Simulation summary

At the RPBE on rescaled r2SCAN geometries level, a suspended (100)-oriented film, 0.61 nm in thickness, of Al-Sc compound Al₃Sc [Pm-3m] (3-atomic-layer slab, Al termination on both surfaces, ordered Cl overlayer adsorbed on the upper one at a coverage of 6 atoms/nm²) shows a density of states at the Fermi energy per conductor atom of 0.486 states/(eV atom).
At the LDA on PBEsol geometries level, atomic site-swapping disorder in Ru-Al compound RuAl [Pm-3m] (S_LRO = 0.00, versus 1 for the ordered crystal and 0 for random site occupancy) (remark: run without spin, though such a defect may be magnetic; a cell changed shape, which a film might not allow) shows a density of states at the Fermi level of 0.67 states/(eV atom) and a ΔE per atom with respect to the ideal crystal of 0.333 eV per atom.
At the DFT (r2SCAN) level, a suspended (100)-oriented film, 1.7 nm in thickness, of Cu-Al compound CuAl₂ [I4/mcm] (17 atomic layers, symmetric Al termination, as-cut d12 = 1.09 Å to the subsurface Al layer) shows a density of states at the Fermi level of 0.322 states/(eV atom).
At the DFT (PBEsol) level, randomly placed B atoms on Si sites in TiSi2 [Fddd] (6.2 per 100 lattice sites, or 9% of the Si sites) shows a density of states at the Fermi level of 0.42 states/(eV atom).